Formula; Symmetry; System; Theory; Near-Fermi-level density of states (DOS, window half-width ≈ 0.4 eV) [states/eV per atom]
Sc₆Se₂S₃; C2/m, no. 12; substitutional Cl on the S site (site 2 of 2), 1 in 9; HISS; 0.429